Calculated properties

## gas-phase dissociation SbH2(NHtBu)⁻ → SbH(NHtBu) + H⁻
ωB97M-V//ωB97X-D3(BJ) results
remark: not checked against measurements; the ion is at best metastable
0 K dissociation energy: 1.57 eV

## gas-phase dissociation MnCp(C2Me2)(CO)⁻ → MnCp(CO)⁻ + MeC≡CMe, C2Me2: 2-butyne
ωB97M-V//ωB97X-D3(BJ) results
remark: not checked against measurements; a ground state's spin is unsure; spin-contaminated
0 K dissociation energy: 1.11 eV

## the gas-phase dissociation WOCl4(py)⁺ → WOCl4 + pyridine⁺, py: pyridine
ωB97M-V//ωB97X-D3(BJ) results
remark: not checked against measurements
0 K dissociation energy: 0.77 eV

## gas-phase dissociation Mg(OH)(dmap)⁺ (rearranged) → Mg(OH)⁺ + dmap, dmap: 1-dimethylamino-2-propoxo
ωB97M-V//ωB97X-D3(BJ) results
remark: not checked against measurements
0 K dissociation energy: 4.20 eV

## gas-phase dissociation ScEt2(OH)⁺ → ScEt2 + OH⁺
ωB97M-V//ωB97X-D3(BJ) results
remark: not checked against measurements
0 K dissociation energy: 11.35 eV

## the gas-phase dissociation BH2(NiPr2)⁺ → BH2 + NiPr2⁺ (rearranged)
ωB97M-V//ωB97X-D3(BJ) results
remark: not checked against measurements
0 K dissociation energy: 1.61 eV

## gas-phase dissociation Mg(SiMe3)Cl⁺ → MgCl⁺ + SiMe3
ωB97M-V//ωB97X-D3(BJ) results
remark: not checked against measurements
0 K dissociation energy: 2.16 eV

## gas-phase dissociation Ni(CO)3(NCMe)⁺ → Ni(CO)2(NCMe)⁺ (rearranged) + CO, NCMe: acetonitrile
ωB97M-V//ωB97X-D3(BJ) results
remark: not checked against measurements; far from the other functionals; the double hybrid and the other functionals disagree
0 K dissociation energy: 0.60 eV

## gas-phase dissociation Ti(NHtBu)(OMe)3⁺ → Ti(NHtBu)(OMe)2⁺ + OCH3
ωB97M-V//ωB97X-D3(BJ) results
remark: not checked against measurements
0 K dissociation energy: 2.90 eV

## gas-phase dissociation MnCp(CO)2(PH3)⁺ → Mn(CO)2(PH3)⁺ + Cp
ωB97M-V//ωB97X-D3(BJ) results
remark: not checked against measurements; the double hybrid and the other functionals disagree
0 K dissociation energy: 3.35 eV

## the gas-phase dissociation NbCl5(thf)⁺ → NbCl4(thf)⁺ + Cl, thf: tetrahydrofuran
ωB97M-V//ωB97X-D3(BJ) results
remark: not checked against measurements
0 K dissociation energy: 0.60 eV

## gas-phase dissociation Pt(MeCp)Me2(NH2)⁺ → Pt(MeCp)Me(NH2)⁺ + CH3
ωB97M-V//ωB97X-D3(BJ) results
remark: not checked against measurements
0 K dissociation energy: 1.32 eV

## gas-phase dissociation Zr(OMe)3(OSiMe3)⁻ → Zr(OMe)2(OSiMe3)⁻ + OCH3
ωB97M-V//ωB97X-D3(BJ) results
remark: not checked against measurements; the ion is at best metastable
0 K dissociation energy: 4.10 eV

## gas-phase dissociation Ge(NH2)(dmamp)⁺ → Ge(dmamp) + NH2⁺, dmamp: 1-dimethylamino-2-methyl-2-propoxo
ωB97M-V//ωB97X-D3(BJ) results
remark: not checked against measurements
0 K dissociation energy: 7.54 eV

## gas-phase dissociation Y(NH2)(NMe2)2⁻ → Y(NMe2)2⁻ + NH2
ωB97M-V//ωB97X-D3(BJ) results
remark: not checked against measurements
0 K dissociation energy: 3.70 eV

## gas-phase dissociation PdH(hfac)⁻ → Pd(hfac)⁻ + H, hfac: hexafluoroacetylacetonato
ωB97M-V//ωB97X-D3(BJ) results
remark: not checked against measurements
0 K dissociation energy: 2.85 eV

## gas-phase dissociation SbMe2(OSiMe3)⁺ → SbMe2⁺ + OSiMe3
ωB97M-V//ωB97X-D3(BJ) results
remark: not checked against measurements
0 K dissociation energy: 3.16 eV

## the gas-phase dissociation S(NMe2)2⁺ → S(NMe2) + NMe2⁺ (rearranged)
ωB97M-V//ωB97X-D3(BJ) results
remark: not checked against measurements
0 K dissociation energy: 0.58 eV

## gas-phase dissociation MnEt(CO)4⁻ (rearranged) → MnEt(CO)3⁻ + CO
ωB97M-V//ωB97X-D3(BJ) results
remark: not checked against measurements; the double hybrid and the other functionals disagree; far from the other functionals
0 K dissociation energy: 1.28 eV

## gas-phase dissociation LaH(iPr)2⁺ → La(iPr)2 + H⁺
ωB97M-V//ωB97X-D3(BJ) results
remark: not checked against measurements
0 K dissociation energy: 10.11 eV

## gas-phase dissociation MgCp(SiH3)⁺ → MgCp + SiH3⁺
ωB97M-V//ωB97X-D3(BJ) results
remark: not checked against measurements
0 K dissociation energy: 2.41 eV

## gas-phase dissociation SiCl3(hmds)⁺ → SiCl2(hmds) + Cl⁺, hmds: bis(trimethylsilyl)amido
ωB97M-V//ωB97X-D3(BJ) results
remark: not checked against measurements
0 K dissociation energy: 8.96 eV

## gas-phase dissociation MnCp(C2Me2)(CO)⁺ → MnCp(CO)⁺ + MeC≡CMe, C2Me2: 2-butyne
ωB97M-V//ωB97X-D3(BJ) results
remark: not checked against measurements; a ground state's spin is unsure
0 K dissociation energy: 0.83 eV

## SeH(NiPr2)⁻(g, loosely bound complex) → Se(NiPr2)(g) + H⁻(g)
ωB97M-V//ωB97X-D3(BJ) results
remark: not checked against measurements
0 K dissociation energy: 2.46 eV